Calculated properties

* CdGeI6, two-dimensional structure, +1.6% biaxial strain in its plane: GGA-PBE CBM depth below vacuum 5.66 eV